{"formula": "Zr₂LuN₃", "sg": "I4/mmm, #139", "xc": "GGA-PBEsol", "remark": "without LO-TO splitting", "highest-frequency Γ mode without LO–TO splitting [1/cm]": 506}
{"formula": "Al₂GaN₂P", "sg": "Cm, #8", "xc": "PET-MAD-S 1.6 (machine-learned potential)", "remark": "without LO-TO splitting", "highest-frequency Γ mode without LO–TO splitting [1/cm]": 681}
{"formula": "hcp Ir", "sg": "P63/mmc", "xc": "GGA-PBEsol", "remark": "without LO-TO splitting", "highest-frequency Γ mode without LO–TO splitting [1/cm]": 206}
{"formula": "AgLi₃Cl₄", "sg": "R3m, #160", "xc": "r2SCAN meta-GGA", "remark": "without LO-TO splitting", "highest-frequency Γ mode without LO–TO splitting [1/cm]": 419}
{"formula": "YLiK₂I₆", "sg": "Fm3̄m, #225", "xc": "N12", "remark": "without LO-TO splitting", "highest-frequency Γ mode without LO–TO splitting [1/cm]": 195}
{"formula": "W₄Ta", "sg": "I4/m, #87", "xc": "EAM (force field)", "remark": "without LO-TO splitting", "highest-frequency Γ mode without LO–TO splitting [1/cm]": 207}
{"formula": "Pd₂HfO₆", "sg": "P3̄1m, #162", "xc": "GGA-PBEsol", "remark": "without LO-TO splitting", "highest-frequency Γ mode without LO–TO splitting [1/cm]": 723}
{"formula": "ZnPd₈", "sg": "I4/mmm, #139", "xc": "GFN1-xTB (tight binding)", "remark": "without LO-TO splitting", "highest-frequency Γ mode without LO–TO splitting [1/cm]": 162}
{"formula": "PbSr₄Te₅", "sg": "I4/m, #87", "xc": "r2SCAN meta-GGA", "remark": "without LO-TO splitting", "highest-frequency Γ mode without LO–TO splitting [1/cm]": 127}
{"formula": "Ga₂InTeSe₂", "sg": "P3m1, #156", "case": "under biaxial strain of +3.6% in the (0001) plane, other dimensions fixed", "xc": "MACE-MPA-0+D3(BJ) (machine-learned potential)", "remark": "without LO-TO splitting", "highest-frequency Γ mode without LO–TO splitting [1/cm]": 253}
{"formula": "La4Ni2Zn2BC", "sg": "I4/mmm", "xc": "r2SCAN meta-GGA", "remark": "without LO-TO splitting", "highest-frequency Γ mode without LO–TO splitting [1/cm]": 761}
{"formula": "Cu3Ti-type SnCu₃", "case": "strained +1.5% in shear between [010] and [100]", "xc": "r2SCAN meta-GGA", "remark": "without LO-TO splitting", "highest-frequency Γ mode without LO–TO splitting [1/cm]": 220}